| crystal | symmetry | functional | result |
|---|---|---|---|
| WTiTaZrC4 | Cm, #8 | r2SCAN | average distance between Ti and its 6 nearest neighbours 2.208 Å; average distance between Ta and its 6 nearest neighbours 2.216 Å |
| Zr2TiV3N8 | Cm | r2SCAN | average distance between Ti and its 6 nearest neighbours 2.058 Å; average distance between V and its 6 nearest neighbours 2.019 Å |